Computed values

[PBE+D3] AlBN2, two-dimensional structure: mean 2D Young's modulus = 151.5 N/m
[DFT (r2SCAN)] FeB-type MnB (Pnma), (001) surface, 8.1 Å film (remark: doubtful): WF = 4.63 eV